DFT results

r²SCAN+U gives monoclinic Na2CuFeO4(20-1) surface (space group P2/m, No. 10) a surface energy σ of 1.02 J/m^2.
Boltzmann equation in the hybrid HSE06 predicts that α-TeO2 (space group P41212, No. 92) has a proportion of lattice thermal conductivity due to interband phonon tunnelling at 300 K (Boltzmann transport, HSE06) of 10.49 %, a HSE06 Boltzmann-transport lattice thermal conductivity anisotropy (highest/lowest direction) at 300 K of 1.05, a κL along the lowest-κL direction (HSE06, 300 K) of 3.10 W m-1 K-1, an avg. phonon linewidth/frequency (300 K, BTE, HSE06) of 3.19 % and a HSE06-BTE ⟨κl⟩ at 300 K of 3.16 W m-1 K-1. Experimentally, it has a thermal conductivity of 3 W/(m K) (paratellurite, single crystal).
HSE06 gives monoclinic RbScSnO4 (space group Pm, No. 6) a calculated band-gap energy of 4.51 eV.
r2SCAN gives hexagonal CaIr3B2 (space group P6/mmm, No. 191) a total magnetic moment per atom of 0.00 μ_B/atom.